{"formula": "NaCuPS4", "sg": "I-4", "xc": "PET-OMat-S (machine-learned potential)", "elastic constant C11 [GPa]": 53.21, "elastic constant C12 [GPa]": 25.70, "elastic constant C13 [GPa]": 23.38, "elastic constant C33 [GPa]": 20.66, "elastic constant C44 [GPa]": 4.13}
{"formula": "VNi", "sg": "No. 221", "xc": "HSE12", "remark": "doubtful: the cell is unstable against strain in DFT", "elastic constant C11 [GPa]": 120.1, "elastic constant C12 [GPa]": 279.4, "elastic constant C44 [GPa]": -34.90}
{"formula": "Pb4S2SeTe", "sg": "No. 156", "xc": "DFT-r2SCAN", "elastic constant C11 [GPa]": 37.42, "elastic constant C12 [GPa]": 42.45, "elastic constant C13 [GPa]": 26.30, "elastic constant C33 [GPa]": 22.67, "elastic constant C44 [GPa]": 7.14}
{"formula": "HfTaW2Ge2", "sg": "No. 99", "xc": "DFT-HSE06", "remark": "doubtful: the cell is unstable against strain in DFT", "elastic constant C11 [GPa]": 197.4, "elastic constant C12 [GPa]": 281.6, "elastic constant C13 [GPa]": 142.6, "elastic constant C33 [GPa]": 397.3, "elastic constant C44 [GPa]": 79.23}
{"formula": "PdCoNi2Ge2", "sg": "P-6m2", "xc": "PET-OMat-S (machine-learned potential)", "elastic constant C11 [GPa]": 199.3, "elastic constant C12 [GPa]": 248.5, "elastic constant C13 [GPa]": 98.81, "elastic constant C33 [GPa]": 253.7, "elastic constant C44 [GPa]": 20.81}
{"formula": "MgLa4Ag2Zn", "sg": "R-3m", "case": "on the lattice of MgSc4Ag2Zn", "xc": "PET-OMat-S (machine-learned potential)", "elastic constant C11 [GPa]": 211.4, "elastic constant C12 [GPa]": 144.8, "elastic constant C13 [GPa]": 106.3, "elastic constant C33 [GPa]": 238.7, "elastic constant C44 [GPa]": 5.92}
{"formula": "Ru3Si", "sg": "No. 225", "xc": "MACE-MPA-0 (machine-learned potential)", "remark": "doubtful: the cell is unstable against strain in DFT", "elastic constant C11 [GPa]": 241.5, "elastic constant C12 [GPa]": 303.1, "elastic constant C44 [GPa]": 62.09}
{"formula": "CrPt2Sn", "sg": "No. 225", "xc": "MACE-MPA-0 (machine-learned potential)", "remark": "not the ground state", "elastic constant C11 [GPa]": 116.8, "elastic constant C12 [GPa]": 167.5, "elastic constant C44 [GPa]": 53.63}
{"formula": "Ag2MgC2O6", "sg": "No. 148", "xc": "MACE-MPA-0 (machine-learned potential)", "elastic constant C11 [GPa]": 128.9, "elastic constant C12 [GPa]": 44.51, "elastic constant C13 [GPa]": 44.35, "elastic constant C33 [GPa]": 65.70, "elastic constant C44 [GPa]": -2.83}
{"formula": "Cs2CuSbCl6", "sg": "No. 225", "xc": "GAM", "elastic constant C11 [GPa]": 34.74, "elastic constant C12 [GPa]": 11.85, "elastic constant C13 [GPa]": 28.92, "elastic constant C33 [GPa]": 26.10, "elastic constant C44 [GPa]": 12.00}
{"formula": "cesium dibromoiodate(I)", "sg": "No. 194", "xc": "PET-MAD-S 1.6+D3(BJ) (machine-learned potential)", "remark": "doubtful: it relaxed to a cell whose proportions differ from the given one's by over 8%", "elastic constant C11 [GPa]": 19.79, "elastic constant C12 [GPa]": 3.74, "elastic constant C13 [GPa]": 3.03, "elastic constant C33 [GPa]": 11.72, "elastic constant C44 [GPa]": -1.45}
{"formula": "Sc3CoPb3Ge2", "sg": "No. 189", "case": "on the lattice of Sc3CoGa3Ge2", "xc": "PET-OMat-S (machine-learned potential)", "elastic constant C11 [GPa]": 201.5, "elastic constant C12 [GPa]": 298.0, "elastic constant C13 [GPa]": 122.5, "elastic constant C33 [GPa]": 219.0, "elastic constant C44 [GPa]": 48.93}
{"formula": "NiAu2In2", "sg": "No. 164", "xc": "PET-OMat-S (machine-learned potential)", "elastic constant C11 [GPa]": 97.21, "elastic constant C12 [GPa]": 99.14, "elastic constant C13 [GPa]": 58.62, "elastic constant C33 [GPa]": 122.3, "elastic constant C44 [GPa]": 21.99}
{"formula": "cesium metaniobate", "sg": "No. 160", "xc": "MACE-MPA-0 (machine-learned potential)", "remark": "doubtful: the cell is unstable against strain in DFT", "elastic constant C11 [GPa]": 125.2, "elastic constant C12 [GPa]": 41.34, "elastic constant C13 [GPa]": 10.81, "elastic constant C33 [GPa]": 146.4, "elastic constant C44 [GPa]": 6.68}
{"formula": "La3Pd2", "sg": "No. 139", "xc": "SevenNet-l3i5 (machine-learned potential)", "remark": "doubtful: it relaxed to a cell whose proportions differ from the given one's by over 8%", "elastic constant C11 [GPa]": 73.52, "elastic constant C12 [GPa]": 30.81, "elastic constant C13 [GPa]": 30.42, "elastic constant C33 [GPa]": 73.26, "elastic constant C44 [GPa]": -1.06}
{"formula": "Cu6Se", "sg": "No. 166", "xc": "SevenNet-0 (machine-learned potential)", "remark": "doubtful: it relaxed to a cell whose proportions differ from the given one's by over 8%", "elastic constant C11 [GPa]": 154.2, "elastic constant C12 [GPa]": 106.0, "elastic constant C13 [GPa]": 75.11, "elastic constant C33 [GPa]": 104.1, "elastic constant C44 [GPa]": 3.95}
{"formula": "Pd2AgCu3", "sg": "No. 139", "xc": "EAM (force field)", "remark": "doubtful: it relaxed to a cell whose proportions differ from the given one's by over 8%", "elastic constant C11 [GPa]": 221.7, "elastic constant C12 [GPa]": 55.28, "elastic constant C13 [GPa]": 135.1, "elastic constant C33 [GPa]": 157.6, "elastic constant C44 [GPa]": 65.29}
{"formula": "Co3Pt2Fe3", "sg": "No. 166", "xc": "MACE-MPA-0 (machine-learned potential)", "elastic constant C11 [GPa]": 317.2, "elastic constant C12 [GPa]": 169.1, "elastic constant C13 [GPa]": 128.2, "elastic constant C33 [GPa]": 373.3, "elastic constant C44 [GPa]": 13.54}
{"formula": "Ti8Re", "sg": "No. 139", "xc": "DFT-PBEsol", "remark": "doubtful: the cell is unstable against strain in DFT", "elastic constant C11 [GPa]": -175.1, "elastic constant C12 [GPa]": 440.3, "elastic constant C13 [GPa]": 106.7, "elastic constant C33 [GPa]": 180.9, "elastic constant C44 [GPa]": 46.56}
{"formula": "MgHg2Te3", "sg": "No. 164", "xc": "MACE-MPA-0 (machine-learned potential)", "elastic constant C11 [GPa]": 44.49, "elastic constant C12 [GPa]": 43.84, "elastic constant C13 [GPa]": 31.33, "elastic constant C33 [GPa]": 55.22, "elastic constant C44 [GPa]": -33.27}
{"formula": "lanthanum metal", "sg": "No. 229", "experiment": "C44 10 GPa (bcc, bcc phase, stabilised by temperature)", "xc": "r2SCAN+rVV10", "remark": "doubtful: the cell is unstable against strain in DFT", "elastic constant C11 [GPa]": -18.16, "elastic constant C12 [GPa]": 47.92, "elastic constant C44 [GPa]": 4.11}
{"formula": "Au2AgIn", "sg": "No. 139", "xc": "SevenNet-l3i5 (machine-learned potential)", "elastic constant C11 [GPa]": 110.0, "elastic constant C12 [GPa]": 92.87, "elastic constant C13 [GPa]": 97.45, "elastic constant C33 [GPa]": 121.8, "elastic constant C44 [GPa]": 0.90}
{"formula": "CoAgCu2Al6", "sg": "No. 156", "xc": "EAM (force field)", "elastic constant C11 [GPa]": 84.42, "elastic constant C12 [GPa]": 95.89, "elastic constant C13 [GPa]": 64.60, "elastic constant C33 [GPa]": 124.0, "elastic constant C44 [GPa]": 10.92}
{"formula": "Al4Co5", "sg": "No. 139", "xc": "MACE-MPA-0 (machine-learned potential)", "remark": "doubtful: the cell is unstable against strain in DFT", "elastic constant C11 [GPa]": 103.0, "elastic constant C12 [GPa]": 240.7, "elastic constant C13 [GPa]": 145.4, "elastic constant C33 [GPa]": 211.0, "elastic constant C44 [GPa]": 131.5}
{"formula": "Sr2LaTaO6", "sg": "No. 148", "case": "on the lattice of Ca2LaTaO6", "xc": "SevenNet-l3i5 (machine-learned potential)", "elastic constant C11 [GPa]": 229.7, "elastic constant C12 [GPa]": 159.9, "elastic constant C13 [GPa]": 102.1, "elastic constant C33 [GPa]": 183.8, "elastic constant C44 [GPa]": -23.89}
{"formula": "Ta2Cd", "sg": "No. 139", "xc": "PET-OMat-S (machine-learned potential)", "elastic constant C11 [GPa]": 166.4, "elastic constant C12 [GPa]": 184.2, "elastic constant C13 [GPa]": 105.7, "elastic constant C33 [GPa]": 188.2, "elastic constant C44 [GPa]": 88.56}
{"formula": "Ni7Co", "sg": "R-3m", "xc": "SevenNet-0 (machine-learned potential)", "elastic constant C11 [GPa]": 324.4, "elastic constant C12 [GPa]": 150.5, "elastic constant C13 [GPa]": 92.24, "elastic constant C33 [GPa]": 373.6, "elastic constant C44 [GPa]": 29.21}
{"formula": "MnRuGe", "sg": "No. 194", "xc": "DFT-PBEsol", "remark": "doubtful: the cell is unstable against strain in DFT", "elastic constant C11 [GPa]": 247.0, "elastic constant C12 [GPa]": 309.0, "elastic constant C13 [GPa]": 91.50, "elastic constant C33 [GPa]": 388.4, "elastic constant C44 [GPa]": 23.15}
{"formula": "ZrHf4Co", "sg": "No. 123", "xc": "SevenNet-l3i5 (machine-learned potential)", "elastic constant C11 [GPa]": 169.4, "elastic constant C12 [GPa]": 104.4, "elastic constant C13 [GPa]": 110.3, "elastic constant C33 [GPa]": 149.4, "elastic constant C44 [GPa]": -4.65}
{"formula": "SrWF6", "sg": "No. 166", "xc": "MACE-MPA-0 (machine-learned potential)", "remark": "doubtful: the cell is unstable against strain in DFT", "elastic constant C11 [GPa]": 50.41, "elastic constant C12 [GPa]": 62.54, "elastic constant C13 [GPa]": 36.18, "elastic constant C33 [GPa]": 115.5, "elastic constant C44 [GPa]": -3.04}
{"formula": "TaW2C2", "sg": "No. 194", "xc": "PET-OMat-S (machine-learned potential)", "elastic constant C11 [GPa]": 441.1, "elastic constant C12 [GPa]": 152.7, "elastic constant C13 [GPa]": 234.9, "elastic constant C33 [GPa]": 492.4, "elastic constant C44 [GPa]": -481.1}
{"formula": "RhCo2Pt2Al5", "sg": "No. 123", "xc": "DFT-PBEsol", "remark": "doubtful: two programs disagree under PBEsol", "elastic constant C11 [GPa]": 239.1}